First-principles data

[HSE06] Li₃AuO₂ (Fmmm, No. 69): theoretical Eg^dir = 3.30 eV
[r²SCAN+rVV10] Zr₂Pt₃AgSb₃ (Imm2, No. 44): D_calc = 10.66 g/cm³, E_coh = 5.48 eV/atom
[LDA] SrBi₂Te₄ (R-3m, No. 166): ΔEf = -0.62 eV/atom
[r²SCAN+rVV10] K₂NaSbSe₄ (I-42m, No. 121): D_calc = 3.85 g/cm³, E_compound − E_competing phases = -11 meV per atom, E_coh = 3.06 eV/atom
[HSE06+TS (on r²SCAN+rVV10's structures)] TaSeCl₃ (Cmce, No. 64), scheme: MBD-FI, parts: layers: HSE06+TS exfoliation energy = 15.4 meV/Å^2
[r²SCAN] Na₂Pb₂O₃ (C2/c, No. 15): electron effective mass = 0.73 m₀
[HSE06] β-Hf₂O(PO₄)₂: net magnetization = 0.00 μB per atom
[r²SCAN] Tc₂Ir₃Pt (Amm2, No. 38): volume = 14.3 A^3/atom
[r²SCAN] Tc₂O₇ (Pbca, No. 61): D_calc = 3.58 g/cm³, E_compound − E_competing phases = -91 meV per atom, E_coh = 4.98 eV/atom [measured: density = 3.5 g/cm³]
[r²SCAN+rVV10] CsNaHfSe₃ (Cmcm, No. 63): theoretical Eg^dir = 1.99 eV
[HSE06] Rb3NaGe4 (P-4m2): theoretical Eg^dir = 0.91 eV
[r²SCAN] Li₆CaMg₂O₆ (R-3, No. 148): electron effective mass = 0.56 m₀